First-principles data

1. amorphous phase of In-Ga-Zn-O with 2:2:1 cation stoichiometry, O atom (bonded to 1 In and 2 Ga; 2.70 Å from the defect) at interstitial H (charge -1; as a hydroxyl; nearest metals Ga at 2.3 Å, In at 2.6 Å, In at 2.7 Å, Ga at 2.7 Å and In at 2.9 Å): LAK on r2SCAN geometries (remark: such values missed their lab check; a learned potential made the glass; the structure isn't a minimum in HSE06; metals trap two of the electrons, and in HSE06 such forms are almost never as stable as charge +1) ¹⁷O C_Q 4.78 MHz
2. the reaction CH3CH2CH2C* → CH3CH2CHC* + H* on N/Ti-terminated TiN(100): harmonic transition-state theory on RPBE//rev-vdW-DF2 log10 k_fwd (s⁻¹) at 200 °C 3.0, log10 k_fwd (s⁻¹) at 300 °C 4.7, log10 k_fwd (s⁻¹) at 400 °C 5.9, log10 of the reverse reaction rate per site in s⁻¹ at unit coverages and 300 °C 7.6
3. gaseous SnF4, name: tin tetrafluoride: ωB97X-D3(BJ) energy of zero-point vibrations 0.223 eV, smallest harmonic wavenumber 142 1/cm, highest harmonic frequency ω_max 693 1/cm
4. gas-phase dissociative ionization e⁻ + C5Me5 → C10H14⁺ (SMILES C=C1C(C)=C(C)C(C)=C1C) + H + 2 e⁻, parent molecule: pentamethylcyclopentadienyl radical: ωB97M-V//ωB97X-D3(BJ) (remark: not checked against measurements) thermodynamic threshold energy at 0 K 9.27 eV
5. amorphous ternary oxide containing indium and zinc in a mole ratio of 1 to 2, O atom (bonded to 4 In; 2.73 Å from the defect) at an O vacancy holding two H (charge +2; as one H on metal and a hydroxyl; the missing O was bonded to 2 In and 2 Zn; nearest metals Zn at 2.0 Å, In at 2.1 Å, In at 2.6 Å, Zn at 3.0 Å and Zn at 3.0 Å): r2SCAN meta-GGA (remark: such values missed their lab check; a learned potential made the glass) ¹⁷O C_Q 4.37 MHz, asymmetry parameter η of the electric field gradient tensor 0.28
6. a-InGaZnO4 (cooling rate 270 K/ps), Zn atom (bonded to 5 O; to 4 O without the defect; 2.71 Å from the defect) at interstitial H (charge +1; as a hydroxyl; nearest metals Zn at 2.6 Å, Ga at 2.7 Å, In at 2.7 Å, Zn at 2.7 Å and Zn at 2.8 Å): r2SCAN meta-GGA (remark: not checked against measurements; a learned potential made the glass; without the cell's charged background, about 0.2 eV higher per unit of positive charge; with the core hole its sign may differ) initial-state Zn 1s binding energy relative to the average for zinc in the defect-free film -0.41 eV, ΔEB(Zn 1s, initial state) with respect to the same site in the defect-free cell -0.17 eV
7. carbon at the Σ7 (0001) twist grain boundary in hexagonal close-packed ruthenium, area per solute atom of 1.33 nm²: DFT (PBEsol) (remark: the same calculation in r2SCAN missed its lab check) ΔE_seg for the lowest-energy segregation site, bulk Ru interstitial reference (negative = attractive) -1.35 eV
8. Ga-As bond breaking by OH⁻(aq) in GaAs modeled as a Ga(OH)2(H2O)-AsH2 cluster, no further explicit waters, etchant at 1 mol/L, hydrolysis: ωB97M-V/C-PCM//B3LYP-D4 (remark: this method missed its lab check; the metal has fewer neighbors than in many solids, so may react far more easily than its film; the metal may hold too few waters; with so few waters the separated reactants lie too high, so the etchant seems too reactive; ωB97M-V's barriers on metals are below measured ones) effective activation Gibbs energy at 25 °C (maximum rise above the lowest preceding minimum, reactants included) 89.3 kJ/mol, common logarithm of the transition-state theory (TST) rate per bond per second in 1 molar etchant at 25 °C -2.8